{"formula": "CdZn2Se3", "case": "neutral V(Cd) defect in a sheet, simulation box of 36 atoms", "xc": "DFT (r2SCAN)", "calculated widest gap near the Fermi level [eV]": 2.546, "calculated gap between filled and empty levels [eV]": 0.000}
{"formula": "ordered Li3As0.5Sb0.5", "sg": "P-6m2, No. 187", "xc": "WC", "calculated widest gap near the Fermi level [eV]": 0.368, "calculated gap between filled and empty levels [eV]": 0.368}
{"formula": "YRuRh2C", "sg": "P4/mmm", "case": "neutral Ru-on-Rh antisite, 30-atom cell, from the pure elements", "xc": "hybrid DFT (HSE06)", "remark": "doubtful: it includes the strain energy of another functional's geometry", "formation energy [eV]": 0.4}
{"formula": "Hf2GeSb", "sg": "P63/mmc", "case": "Ga substituting for Ge, 1 in 8", "xc": "hybrid DFT (HSE06)", "density of states within about 0.4 eV of the Fermi level [states/eV per atom]": 0.389}
{"formula": "LaNiBi", "sg": "P63/mmc, No. 194", "case": "Cd(Bi) defect, 1/12 substitution", "xc": "hybrid DFT (HSE06)", "density of states within about 0.4 eV of the Fermi level [states/eV per atom]": 0.344}
{"formula": "Sr3Al2Ge4 (1 1 0) surface", "sg": "C2/m, No. 12", "case": "7.9 Å thick film", "xc": "DFT (PBEsol)", "surface energy [J/m²]": 0.8}
{"formula": "Sc6IrSb2 (10-10) surface", "sg": "P-62m, No. 189", "case": "19.8 Å thick film", "xc": "hybrid DFT (HSE06)", "remark": "doubtful: it includes the strain energy of another functional's geometry", "surface energy [J/m²]": 0.9}
{"formula": "TaNb", "sg": "R-3m", "xc": "OFR2", "volume [Å³ per atom]": 18}
{"formula": "LaTiO3", "sg": "R-3c, No. 167", "case": "neutral V(O) defect, simulation box of 30 atoms", "xc": "DFT (PBEsol)", "density of states within about 0.4 eV of the Fermi level [states/eV per atom]": 0.474}
{"formula": "CuAu-ordered CuInS2", "case": "Sb(In) defect, 1/8 substitution", "xc": "r2SCAN+D3(BJ)", "substitution energy [eV]": 2.3}
{"formula": "PuCoC2 (0 1 0) surface", "sg": "Amm2, No. 38", "case": "9.0 Å thick film", "xc": "rVV10", "remark": "doubtful", "density of states within about 0.2 eV of the Fermi level [states/eV per atom]": 1.465, "spin polarisation near the Fermi level [%]": 92.17, "largest spin moment on one atom [μB]": 4.792}
{"formula": "In3AlAs2Sb2", "sg": "Pmm2, No. 25", "case": "P(Sb) defect (next to 4 In), 1/8 substitution", "xc": "hybrid DFT (HSE06)", "calculated widest gap near the Fermi level [eV]": 0.572, "calculated gap between filled and empty levels [eV]": 0.572}